DFT results

At the LDA level, La2CuAu3In4 (P-4m2, tetragonal) (remark: doubtful) shows a N(E) within ~0.2 eV of E_F of 0.615 states/eV per atom.
According to MACE-MPA-0 (machine-learned potential), Pb3Sn3S4Se2 (P3m1, trigonal) (-1% uniaxial deformation along [11-20]) has a volume of 27.0 Å³/atom.
At the revTPSS level, TiTaCo2Al4 (Pmm2) shows a theoretical band gap of 0.00 eV.
According to SevenNet-l3i5 (machine-learned potential), Pb2CdSnTe4 (R-3m, rhombohedral) has a C44 of 19.95 GPa, a Poisson's ratio from the Hill-averaged bulk and shear moduli of 0.322, a polycrystalline P-wave velocity of 2.920 km s⁻¹, a transverse sound velocity v_t of the polycrystalline aggregate of 1.496 km s⁻¹ and a Debye temperature from elastic constants of 155.5 K.